Simulation summary

NiSi2 (nickel disilicide), (311) surface slab, thickness t ≈ 15 Å | BEEF-vdW | work function: 5.12 eV
Mg2PtPd3(100) surface (Cmmm), 8.0 Å slab | v2-sregTM | work function: 4.40 eV
TaVMo(100) surface (P4/nmm), 6.2 Å slab | r²SCAN+SOC | work function: 3.85 eV
Y3RhAl3Sn2(10-10) surface (P-62m), 6.2 Å slab | r2SCAN | work function: 3.65 eV